DFT results

[r2SCAN] monoclinic Sc2Nb4In3C3 in C2/c, monoclinic: principal EFG component Vzz at the Sc site = 1.54 ×10²¹ V/m², EFG asymmetry (Sc) = 0.51, Sc NQCC (absolute value) = 8.17 MHz, highest-frequency Sc NQR line = 1.70 MHz
[r2SCAN] orthorhombic Nb12PdGa3 in Pmmm, orthorhombic: principal EFG component Vzz at the Pd site = 1.12 ×10²¹ V/m², EFG asymmetry (Pd) = 0.31, Pd NQCC (absolute value) = 17.9 MHz, highest-frequency Pd NQR line = 5.26 MHz
[r2SCAN] hexagonal YbCuAl in P-62m, hexagonal: principal EFG component Vzz at the Al site = -0.40 ×10²¹ V/m², EFG asymmetry (Al) = 0.70, Al NQCC (absolute value) = 1.43 MHz, highest-frequency Al NQR line = 0.397 MHz
[r2SCAN] monoclinic La4RuAg2 in C2/m, monoclinic: principal EFG component Vzz at the Ru site = 11.1 ×10²¹ V/m², EFG asymmetry (Ru) = 0.60, Ru NQCC (absolute value) = 123 MHz, highest-frequency Ru NQR line = 34.9 MHz, principal EFG component Vzz at the Ag site = -3.44 ×10²¹ V/m², EFG asymmetry (Ag) = 0.66
[r²SCAN+U] orthorhombic BaMo2F8 in Immm, orthorhombic: principal EFG component Vzz at the Ba site = 5.54 ×10²¹ V/m², EFG asymmetry (Ba) = 0.36, Ba NQCC (absolute value) = 31.6 MHz, highest-frequency Ba NQR line = 16.1 MHz, principal EFG component Vzz at the Mo site = -4.10 ×10²¹ V/m², EFG asymmetry (Mo) = 0.07
[r2SCAN] orthorhombic Sr2Au4Zn5 in Fmmm, orthorhombic: principal EFG component Vzz at the Sr site = 7.62 ×10²¹ V/m², EFG asymmetry (Sr) = 0.29, Sr NQCC (absolute value) = 56.2 MHz, highest-frequency Sr NQR line = 9.30 MHz
[r2SCAN] orthorhombic Au3Si in Pmmn, orthorhombic: principal EFG component Vzz at the Si site = 1.66 ×10²¹ V/m², EFG asymmetry (Si) = 0.96
[r2SCAN] trigonal Ti6CN in P-31c, trigonal: principal EFG component Vzz at the Ti site = -6.80 ×10²¹ V/m², EFG asymmetry (Ti) = 0.23, Ti NQCC (absolute value) = 40.6 MHz, highest-frequency Ti NQR line = 8.66 MHz, principal EFG component Vzz at the C site = -0.19 ×10²¹ V/m², EFG asymmetry (C) = 0.00
[r²SCAN+rVV10] SrAu2S2 in I41/amd: principal EFG component Vzz at the Sr site = 0.41 ×10²¹ V/m², EFG asymmetry (Sr) = 0.00, Sr NQCC (absolute value) = 3.05 MHz, highest-frequency Sr NQR line = 0.508 MHz, principal EFG component Vzz at the S site = -8.56 ×10²¹ V/m², EFG asymmetry (S) = 0.15
[r2SCAN] LiCm2OsO6 in P21/c: principal EFG component Vzz at the Li site = -0.078 ×10²¹ V/m², EFG asymmetry (Li) = 0.68, Li NQCC (absolute value) = 0.075 MHz, highest-frequency Li NQR line = 0.041 MHz
[r2SCAN] hexagonal Sc2PtAl3 in P63/mmc, hexagonal: principal EFG component Vzz at the Sc site = -0.54 ×10²¹ V/m², EFG asymmetry (Sc) = 0.00, Sc NQCC (absolute value) = 2.87 MHz, highest-frequency Sc NQR line = 0.616 MHz, principal EFG component Vzz at the Al site = -0.94 ×10²¹ V/m², EFG asymmetry (Al) = 0.44
[r2SCAN] orthorhombic Ba2Au5Ge in Imm2, orthorhombic: principal EFG component Vzz at the Ge site = -2.61 ×10²¹ V/m², EFG asymmetry (Ge) = 0.92, Ge NQCC (absolute value) = 12.4 MHz, highest-frequency Ge NQR line = 1.92 MHz